DFT results

Calculations on Ca3Mg2Au3 (P63/mcm) with r²SCAN yield a real permittivity ε′ at 633 nm of -11 and an ε2 at 633 nm of 13.